Simulation summary

crystal & system & functional & remark & result \\
\hline
adsorbed HCO on Ru(0001) (cyclopentadienyl precoverage 1.3 nm⁻²) & slab area 1.59 × 10⁻¹⁴ cm² per cell & rev-vdW-DF2 & an adsorbed state may be short-lived & shortest C–Ru bond length between adsorbate and surface 1.98 angstrom; shortest O–Ru bond length between adsorbate and surface 2.15 angstrom; internal C-H bond length of the adsorbate 1.12 angstrom; internal C-O bond length of the adsorbate 1.27 angstrom \\
CCHC(CC)CC adsorbed on Al/Ru-terminated RuAl(110) & - & rev-vdW-DF2 & - & shortest C–Ru bond length between adsorbate and surface 1.90 angstrom; shortest C–Al bond length between adsorbate and surface 2.06 angstrom; longest C–C bond in the adsorbed species 1.49 angstrom; internal C-H bond length of the adsorbate 1.09 angstrom \\